We ran r2SCAN on Gd2GaGe [Amm2] and found that its unscreened Drude plasma energy is 3.25 eV, its unscreened plasma energy (minimum over polarisation directions) is 2.40 eV, its lowest plasmon excitation energy is 13.99 eV, its solar absorptivity of the opaque material is 55 %, its visible transmittance T_vis at a film thickness of 10 nm is 27 % and its spectral width of the hyperbolic regime is 0.01 eV.

We ran r2SCAN on tetragonal AuAgLaGe2 [I-4m2, tetragonal] and found that its unscreened Drude plasma energy is 4.46 eV, its lowest plasmon excitation energy is 12.91 eV, its solar absorptivity of the opaque material is 45 %, its visible transmittance T_vis at a film thickness of 10 nm is 27 %, its spectral width of the hyperbolic regime is 0.00 eV and its average interband contribution to Im(ε) in the 800–2500 nm range is 30.

When orthorhombic Co3Hf2Si4 [Cmce, orthorhombic] is calculated with r2SCAN, the unscreened Drude plasma energy is 2.96 eV, the unscreened plasma energy (minimum over polarisation directions) is 2.38 eV, the lowest plasmon excitation energy is 20.50 eV, the solar absorptivity of the opaque material is 48 %, the visible transmittance T_vis at a film thickness of 10 nm is 30 % and the spectral width of the hyperbolic regime is 0.00 eV.

When tetragonal Al4Ir3NiLa2 [P-4m2, tetragonal] is calculated with r2SCAN, the unscreened Drude plasma energy is 3.98 eV, the unscreened plasma energy (minimum over polarisation directions) is 3.29 eV, the lowest plasmon excitation energy is 14.66 eV, the solar absorptivity of the opaque material is 41 %, the visible transmittance T_vis at a film thickness of 10 nm is 24 % and the spectral width of the hyperbolic regime is 0.00 eV.

When tetragonal CuNbZr [P4/nmm, tetragonal] is calculated with r2SCAN, the unscreened Drude plasma energy is 5.05 eV, the unscreened plasma energy (minimum over polarisation directions) is 3.51 eV, the lowest plasmon excitation energy is 11.67 eV, the solar absorptivity of the opaque material is 40 %, the visible transmittance T_vis at a film thickness of 10 nm is 18 % and the spectral width of the hyperbolic regime is 0.00 eV.

We ran r2SCAN on cubic ZnAuLaSr [F-43m, cubic] and found that its unscreened Drude plasma energy is 4.32 eV, its lowest plasmon excitation energy is 4.40 eV, its photon-energy span of the clear window above the plasmon is 0.00 eV, its −Re(ε)/Im(ε) at a wavelength of 633 nm is 0.37, its solar absorptivity of the opaque material is 37 % and its visible transmittance T_vis at a film thickness of 10 nm is 37 %.

When ZrIrCu4 [F-43m] is calculated with r2SCAN, the unscreened Drude plasma energy is 3.44 eV, the lowest plasmon excitation energy is 15.31 eV, the solar absorptivity of the opaque material is 42 %, the visible transmittance T_vis at a film thickness of 10 nm is 18 % and the average interband contribution to Im(ε) in the 800–2500 nm range is 40.

When tetragonal GaAg2BaGe [P4/nmm, tetragonal] is calculated with r2SCAN, the unscreened Drude plasma energy is 4.54 eV, the unscreened plasma energy (minimum over polarisation directions) is 3.72 eV, the lowest plasmon excitation energy is 11.18 eV, the −Re(ε)/Im(ε) at a wavelength of 633 nm is 0.71, the solar absorptivity of the opaque material is 36 % and the visible transmittance T_vis at a film thickness of 10 nm is 43 %.

We ran r2SCAN on monoclinic Al4Zn2Zr3 [C2/m, monoclinic] and found that its unscreened Drude plasma energy is 3.74 eV, its unscreened plasma energy (minimum over polarisation directions) is 2.41 eV, its lowest plasmon excitation energy is 16.08 eV, its solar absorptivity of the opaque material is 48 %, its visible transmittance T_vis at a film thickness of 10 nm is 27 % and its spectral width of the hyperbolic regime is 0.00 eV.

When monoclinic Rh2Sc3Ge4 [C2/m, monoclinic] is calculated with r2SCAN, the unscreened Drude plasma energy is 2.92 eV, the unscreened plasma energy (minimum over polarisation directions) is 1.97 eV, the lowest plasmon excitation energy is 16.89 eV, the solar absorptivity of the opaque material is 46 %, the visible transmittance T_vis at a film thickness of 10 nm is 23 % and the spectral width of the hyperbolic regime is 0.00 eV.

We ran r2SCAN on monoclinic HfY2LaN4 [P2/m, monoclinic] and found that its unscreened Drude plasma energy is 4.57 eV, its unscreened plasma energy (minimum over polarisation directions) is 4.39 eV, its lowest plasmon excitation energy is 1.64 eV, its interband absorption edge is 0.72 eV, its photon-energy span of the clear window above the plasmon is 0.44 eV and its solar absorptivity of the opaque material is 56 %.

When monoclinic IrCa2Si2 [C2/m, monoclinic] is calculated with r2SCAN, the unscreened Drude plasma energy is 2.92 eV, the unscreened plasma energy (minimum over polarisation directions) is 1.95 eV, the lowest plasmon excitation energy is 15.70 eV, the solar absorptivity of the opaque material is 55 %, the visible transmittance T_vis at a film thickness of 10 nm is 31 % and the spectral width of the hyperbolic regime is 0.00 eV.

When monoclinic ScY5S6 [C2/m, monoclinic] is calculated with r2SCAN, the unscreened Drude plasma energy is 6.17 eV, the unscreened plasma energy (minimum over polarisation directions) is 6.04 eV, the lowest plasmon excitation energy is 3.04 eV, the photon-energy span of the clear window above the plasmon is 0.00 eV, the −Re(ε)/Im(ε) at a wavelength of 633 nm is 3.6 and the solar absorptivity of the opaque material is 22 %.

We ran r2SCAN+rVV10 on tetragonal InLa5Te4 [I4/m, tetragonal] and found that its unscreened Drude plasma energy is 2.88 eV, its unscreened plasma energy (minimum over polarisation directions) is 2.71 eV, its lowest plasmon excitation energy is 10.56 eV, its solar absorptivity of the opaque material is 60 %, its visible transmittance T_vis at a film thickness of 10 nm is 55 % and its spectral width of the hyperbolic regime is 0.00 eV.

We ran r2SCAN on tetragonal NiCoSi4 [P4/mmm, tetragonal] and found that its unscreened Drude plasma energy is 5.80 eV, its unscreened plasma energy (minimum over polarisation directions) is 5.54 eV, its lowest plasmon excitation energy is 20.60 eV, its solar absorptivity of the opaque material is 49 %, its visible transmittance T_vis at a film thickness of 10 nm is 42 % and its spectral width of the hyperbolic regime is 0.00 eV.

We ran r2SCAN on orthorhombic Al2SrBa2Ge2 [Immm, orthorhombic] and found that its unscreened Drude plasma energy is 2.10 eV, its unscreened plasma energy (minimum over polarisation directions) is 0.65 eV, its lowest plasmon excitation energy is 10.64 eV, its solar absorptivity of the opaque material is 58 %, its visible transmittance T_vis at a film thickness of 10 nm is 30 % and its spectral width of the hyperbolic regime is 0.25 eV.

When YZnGa [P63/mmc] is calculated with r2SCAN, the unscreened Drude plasma energy is 3.89 eV, the unscreened plasma energy (minimum over polarisation directions) is 2.75 eV, the lowest plasmon excitation energy is 13.83 eV, the −Re(ε)/Im(ε) at a wavelength of 633 nm is 0.37, the solar absorptivity of the opaque material is 44 % and the visible transmittance T_vis at a film thickness of 10 nm is 39 %.

We ran r2SCAN on orthorhombic CuLa [Cmcm, orthorhombic] and found that its unscreened Drude plasma energy is 3.49 eV, its unscreened plasma energy (minimum over polarisation directions) is 3.02 eV, its lowest plasmon excitation energy is 11.76 eV, its −Re(ε)/Im(ε) at a wavelength of 633 nm is 0.63, its solar absorptivity of the opaque material is 36 % and its visible transmittance T_vis at a film thickness of 10 nm is 34 %.

We ran r2SCAN on orthorhombic CuYP2 [Fmm2, orthorhombic] and found that its unscreened Drude plasma energy is 3.52 eV, its unscreened plasma energy (minimum over polarisation directions) is 1.29 eV, its lowest plasmon excitation energy is 17.58 eV, its solar absorptivity of the opaque material is 55 %, its visible transmittance T_vis at a film thickness of 10 nm is 31 % and its spectral width of the hyperbolic regime is 0.59 eV.

We ran r2SCAN on tetragonal AlZrRh2 [I4/mmm, tetragonal] and found that its unscreened Drude plasma energy is 4.62 eV, its unscreened plasma energy (minimum over polarisation directions) is 1.83 eV, its lowest plasmon excitation energy is 16.34 eV, its solar absorptivity of the opaque material is 46 %, its visible transmittance T_vis at a film thickness of 10 nm is 27 % and its spectral width of the hyperbolic regime is 0.65 eV.

When K4Ag3Cl10 [I4/mmm] is calculated with r2SCAN+rVV10, the unscreened Drude plasma energy is 2.51 eV, the unscreened plasma energy (minimum over polarisation directions) is 0.30 eV, the lowest plasmon excitation energy is 2.12 eV, the photon-energy span of the clear window above the plasmon is 3.56 eV, the −Re(ε)/Im(ε) at a wavelength of 633 nm is 0.36 and the solar absorptivity of the opaque material is 57 %.

We ran r2SCAN+rVV10 on tetragonal CoLaB [P4/nmm, tetragonal] and found that its unscreened Drude plasma energy is 3.25 eV, its unscreened plasma energy (minimum over polarisation directions) is 2.45 eV, its lowest plasmon excitation energy is 11.35 eV, its solar absorptivity of the opaque material is 48 %, its visible transmittance T_vis at a film thickness of 10 nm is 27 % and its spectral width of the hyperbolic regime is 0.00 eV.

When monoclinic MoWSc2C3 [Cm, monoclinic] is calculated with r2SCAN, the unscreened Drude plasma energy is 3.44 eV, the unscreened plasma energy (minimum over polarisation directions) is 2.43 eV, the lowest plasmon excitation energy is 20.91 eV, the solar absorptivity of the opaque material is 48 %, the visible transmittance T_vis at a film thickness of 10 nm is 32 % and the spectral width of the hyperbolic regime is 0.00 eV.

We ran r2SCAN on orthorhombic RhTi4N2 [Cmcm, orthorhombic] and found that its unscreened Drude plasma energy is 3.16 eV, its unscreened plasma energy (minimum over polarisation directions) is 2.03 eV, its lowest plasmon excitation energy is 11.74 eV, its −Re(ε)/Im(ε) at a wavelength of 633 nm is 0.17, its solar absorptivity of the opaque material is 42 % and its visible transmittance T_vis at a film thickness of 10 nm is 26 %.

We ran r2SCAN on tetragonal AgZr5 [P4/mmm, tetragonal] and found that its unscreened Drude plasma energy is 3.77 eV, its unscreened plasma energy (minimum over polarisation directions) is 2.90 eV, its lowest plasmon excitation energy is 15.80 eV, its −Re(ε)/Im(ε) at a wavelength of 633 nm is 0.37, its solar absorptivity of the opaque material is 36 % and its visible transmittance T_vis at a film thickness of 10 nm is 23 %.

We ran r2SCAN on Zr6Co2Ir [Immm] and found that its unscreened Drude plasma energy is 2.12 eV, its unscreened plasma energy (minimum over polarisation directions) is 1.80 eV, its lowest plasmon excitation energy is 17.51 eV, its solar absorptivity of the opaque material is 40 %, its visible transmittance T_vis at a film thickness of 10 nm is 16 % and its spectral width of the hyperbolic regime is 0.00 eV.

We ran r2SCAN on Ba4Pt2Ga3 [C2/m] and found that its unscreened Drude plasma energy is 2.72 eV, its unscreened plasma energy (minimum over polarisation directions) is 1.95 eV, its lowest plasmon excitation energy is 9.80 eV, its −Re(ε)/Im(ε) at a wavelength of 633 nm is 0.34, its solar absorptivity of the opaque material is 45 % and its visible transmittance T_vis at a film thickness of 10 nm is 38 %.

When orthorhombic Al3ZnPd [Cmce, orthorhombic] is calculated with r2SCAN, the unscreened Drude plasma energy is 5.34 eV, the unscreened plasma energy (minimum over polarisation directions) is 4.62 eV, the lowest plasmon excitation energy is 16.20 eV, the −Re(ε)/Im(ε) at a wavelength of 633 nm is 0.40, the solar absorptivity of the opaque material is 27 % and the visible transmittance T_vis at a film thickness of 10 nm is 10 %.

We ran r2SCAN on Ce2ScB6C3 [P6/mmm] and found that its unscreened Drude plasma energy is 3.27 eV, its lowest plasmon excitation energy is 17.24 eV, its −Re(ε)/Im(ε) at a wavelength of 633 nm is 0.06, its solar absorptivity of the opaque material is 48 %, its visible transmittance T_vis at a film thickness of 10 nm is 28 % and its spectral width of the hyperbolic regime is 0.00 eV.

When tetragonal Ga5Ir [I4/mcm, tetragonal] is calculated with r2SCAN, the unscreened Drude plasma energy is 3.46 eV, the unscreened plasma energy (minimum over polarisation directions) is 3.29 eV, the lowest plasmon excitation energy is 15.81 eV, the solar absorptivity of the opaque material is 47 %, the visible transmittance T_vis at a film thickness of 10 nm is 17 % and the spectral width of the hyperbolic regime is 0.00 eV.

We ran r2SCAN on Th8In [I4/mmm] and found that its unscreened Drude plasma energy is 4.33 eV, its lowest plasmon excitation energy is 12.13 eV, its −Re(ε)/Im(ε) at a wavelength of 633 nm is 0.84, its solar absorptivity of the opaque material is 22 %, its visible transmittance T_vis at a film thickness of 10 nm is 13 % and its spectral width of the hyperbolic regime is 0.00 eV.

We ran r2SCAN on tetragonal Au4MgCa3 [P4/mmm, tetragonal] and found that its unscreened Drude plasma energy is 6.27 eV, its unscreened plasma energy (minimum over polarisation directions) is 5.83 eV, its lowest plasmon excitation energy is 10.60 eV, its −Re(ε)/Im(ε) at a wavelength of 633 nm is 0.75, its solar absorptivity of the opaque material is 27 % and its visible transmittance T_vis at a film thickness of 10 nm is 39 %.